First-principles data

adsorbate-free Ni(111) surface, ordered monolayer of the alkyne C10H18 (R-C≡CH → RCC* + ½ H2, R = octyl), 5.5 molecules per square nanometre, with 2 in the computational cell; rev-vdW-DF2 (remark: this kind of calculation missed its lab check); z_max(molecules) − z_max(uncoated surface), excluding H atoms: 11.2 Å
bare tetragonal SrTiO3(001), SrO-ended, ordered monolayer of the phosphonic acid C4H11O3P (R-PO(OH)2 → RPO3H* + H*, R = butyl, H* on a surface anion), 4.95 molecules per square nanometre, with 3 in the computational cell; rev-vdW-DF2 (remark: this kind of calculation missed its lab check); z_max(molecules) − z_max(uncoated surface), excluding H atoms: 8.0 Å
uncoated MgO(100) substrate, ordered monolayer of the amine C10H6F17N (R-NH2 → RNH2*, R = 1H,1H,2H,2H-perfluorodecyl), 2.84 molecules per square nanometre, with 1 in the computational cell; rev-vdW-DF2 (remark: this kind of calculation missed its lab check); z_max(molecules) − z_max(uncoated surface), excluding H atoms: 12.1 Å
bare Pt(111), ordered monolayer of the alkyne C20H38 (R-C≡CH → RCC* + ½ H2, R = octadecyl), 3.75 molecules per nm², 1 per cell; rev-vdW-DF2 (remark: this kind of calculation missed its lab check); z_max(molecules) − z_max(uncoated surface), excluding H atoms: 17.3 Å
diamond(111) fully terminated by H, one H per top-layer C atom, ordered monolayer of the alkyne C12H5F17 (C-H* + R-C≡CH → C-CH=CHR*, R = 1H,1H,2H,2H-perfluorodecyl), 3.04 molecules per square nanometre, with 1 in the computational cell; rev-vdW-DF2 (remark: this kind of calculation missed its lab check); z_max(molecules) − z_max(uncoated surface), excluding H atoms: 13.2 Å
adsorbate-free β-phase Ga₂O₃(010), ordered monolayer of the phosphonic acid C18H39O3P (R-PO(OH)2 → RPO3H* + H*, R = octadecyl, H* on a surface anion), 1.46 molecules per square nanometre, with 1 in the computational cell; rev-vdW-DF2 (remark: this kind of calculation missed its lab check; protons moved, so the layer isn't quite the equation's product); z_max(molecules) − z_max(uncoated surface), excluding H atoms: 7.5 Å
adsorbate-free Ir(111) surface, ordered monolayer of the alkyne C6H10 (R-C≡CH → RCC* + ½ H2, R = butyl), 3.93 molecules per square nanometre, with 1 in the computational cell; rev-vdW-DF2 (remark: this kind of calculation missed its lab check); z_max(molecules) − z_max(uncoated surface), excluding H atoms: 5.5 Å
adsorbate-free Al(111) surface, ordered monolayer of the alkyne C10H18 (R-C≡CH → RCC* + ½ H2, R = octyl), 3.63 molecules per square nanometre, with 1 in the computational cell; rev-vdW-DF2 (remark: this kind of calculation missed its lab check); z_max(molecules) − z_max(uncoated surface), excluding H atoms: 9.1 Å
bare rutile TiO2(110), ordered monolayer of the phosphonic acid C4H11O3P (R-PO(OH)2 → RPO3H* + H*, R = butyl, H* on a surface anion), 5.23 molecules per nm², 2 per cell; rev-vdW-DF2 (remark: this kind of calculation missed its lab check; sensitive to the slab's thickness; not every molecule is bonded to the surface; protons moved, so the layer isn't quite the equation's product); z_max(molecules) − z_max(uncoated surface), excluding H atoms: 7.4 Å
bare rutile SnO₂(110), ordered monolayer of the thiol C6H5F9S (R-SH → RS* + H*, R = 1H,1H,2H,2H-perfluorohexyl, H* on a surface anion), 1.86 molecules per square nanometre, with 2 in the computational cell; rev-vdW-DF2 (remark: this kind of calculation missed its lab check; sensitive to the slab's thickness); z_max(molecules) − z_max(uncoated surface), excluding H atoms: 6.0 Å
bare Ta(110), ordered monolayer of the amine C10H6F17N (R-NH2 → RNH2*, R = 1H,1H,2H,2H-perfluorodecyl), 2.61 molecules per nm², 1 per cell; rev-vdW-DF2 (remark: this kind of calculation missed its lab check); z_max(molecules) − z_max(uncoated surface), excluding H atoms: 11.7 Å
uncoated ZrN(100) substrate, ordered monolayer of the carboxylic acid C5H10O2 (R-COOH → RCOO* + ½ H2, R = butyl), 3.18 molecules per square nanometre, with 1 in the computational cell; rev-vdW-DF2 (remark: this kind of calculation missed its lab check); z_max(molecules) − z_max(uncoated surface), excluding H atoms: 4.4 Å